DFT results

r2SCAN on r2SCAN+rVV10 geometries run on NH2- and NH-covered beta-phase Si3N4(0001) (6.0 and 6.0 per nm², respectively), surface N atom (bonded to 2 H, and to Mo of the adsorbate; donating 2 H bonds to N; 1.0 Å above the adsorbate-free surface's top heavy atom) beside reacted MoF6 (split into F5H2MoN (with NH2 from the slab, with no bond to the surface) and F (on Si)), coverage 0.67 per nm² (remark: other products may be lower; less sure, as electrons probably drifted into a level that the hole pulls down) finished: N Bader charge (core-hole state, incl. hole charge) = -1.23 e
r2SCAN on r2SCAN+rVV10 geometries run on dehydrated a-SiO2 surface carrying free OH groups (1.4 per nm²) alongside strained, exposed Si atoms, N atom (bonded to 2 H and C, and to Si of the surface) of intact adsorbed BuNH2, coverage 0.69 per nm² (remark: one small patch, and a learned potential made the glass; the surface is metastable, as it has a lower form) finished: N Bader charge (ground state) = -1.37 e, N Bader charge (core-hole state, incl. hole charge) = -1.30 e, ΔN_Bader of the adsorbate (core-hole state minus ground state, overestimates charge transfer) = 0.14
r²SCAN run on gallium(III) nitride, phosphorus-nitrogen pair (P(N)–N(i)), charge -1, atom: N with 1 P at 1.69 Å and 3 Ga at 1.83 to 2.08 Å, part of the defect finished: net Bader charge on N in the ground state = -1.86 e, shift in the QTAIM atomic charge of N from its value in the defect-free crystal = -0.25 e
r2SCAN on r2SCAN+rVV10 geometries run on amorphous Al2O3 with 7.2 OH per nm², N atom (in C12H33HfN4; bonded to 2 C and Hf; one of 3 alike) of reacted Hf(NEtMe)4 (turned into C12H33HfN4 (with H from the slab, on O)), coverage 0.45 per nm² (remark: one small patch, and a learned potential made the glass; the surface is metastable, as it has a lower form; other products may be lower) finished: N Bader charge (ground state) = -1.30 e, N Bader charge (core-hole state, incl. hole charge) = -1.21 e, ΔN_Bader of the adsorbate (core-hole state minus ground state, overestimates charge transfer) = 0.07, range (max − min) of N 1s shifts over like atoms in the initial-state approximation = 0.21 eV
r2SCAN on r2SCAN+rVV10 geometries run on Ru(0001), with a quarter layer of O in hcp hollows (2×2), N atom (bonded to H and 2 C, and to Ru of the surface) of intact adsorbed HNMe2, coverage 0.99 per nm² finished: N Bader charge (ground state) = -1.14 e, N Bader charge (core-hole state, incl. hole charge) = -1.18 e, ΔN_Bader of the adsorbate (core-hole state minus ground state, overestimates charge transfer) = 0.38